Task: estimate the transition-state theory on rev-vdW-DF2//r²SCAN+rVV10 result for the etch step *TaOF2 + *F → TaOF3(g) (the Ta is an adatom, and takes F from the terrace) on Ta(110) with 7.3 F/nm² on the terrace (in-plane supercell area: 1.23 nm2) (remark: not checked against measurements; its electronic state is in doubt; the products lie above the transition state; the saddle may be that of another motion).
Answer: log10 of the rate constant of crossing the barrier in s⁻¹ (25 °C) 3.3, log10 of the rate constant of crossing the barrier in s⁻¹ (250 °C) 7.4 and log10 of the rate constant of crossing the barrier in s⁻¹ (600 °C) 9.6

Task: estimate the transition-state theory on r²SCAN+rVV10 result for the etch step (*N)2(*NH)Si(NH2) + HF(g) + NH3(g) → (*N)2SiF(NH2)···*NH2 + NH3(g) (HF adding across the Si-N back bond (to *NH), with NH3 as the proton's relay) on amorphous Si$_{3}$N$_{4}$ substrate covered with NH$_{2}$ at 4.3 per nm² and NH at 4.3 per nm² (Si site (starting bonds N 1.71, N 1.71, N 1.81, N 1.85 Å), cell area 1.16 nm²) (remark: this method missed its lab check on barriers; a higher saddle may lie on the way; a lower path may exist; its edge-sharing tetrahedra may be unusually reactive; one patch of a glass that a learned potential made; one site of one small amorphous model; other bonds change too; the saddle covers only a later part of the step; the surface is metastable, as it has a lower form).
Answer: log10 of the rate constant of crossing the barrier in s⁻¹ (from the adsorbed state, 25 °C) -3.5, log10 of the rate constant of crossing the barrier in s⁻¹ (from the adsorbed state, 250 °C) 3.3 and log10 of the rate constant of crossing the barrier in s⁻¹ (from the adsorbed state, 600 °C) 6.9